Crystal & Symmetry & Case & Functional & Remark & Result \\
\hline
orthorhombic ordered NbCoGe$_{0.5}$Si$_{0.5}$ & Pmc2$_1$, #26 & at 4 GPa & r2SCAN & - & average DOS within approximately ±0.4 eV of the Fermi level 0.486 states/eV per atom \\
Co2NiIr2Al5 & P-1 & - & r2SCAN+rVV10 & - & average DOS within approximately ±0.4 eV of the Fermi level 0.398 states/eV per atom \\
monoclinic Ga$_2$O$_6$V$_7$ & C2/m, #12 & - & HSE06 & doubtful: a missing or small moment may come from starting with too little spin, or none & average DOS within approximately ±0.4 eV of the Fermi level 0.363 states/eV per atom \\
monoclinic As$_5$Ce & P2$_1$/m, #11 & at 3 GPa & HISS & - & average DOS within approximately ±0.4 eV of the Fermi level 0.143 states/eV per atom; highest spin magnetic moment among all atomic sites 0.977 μ_B \\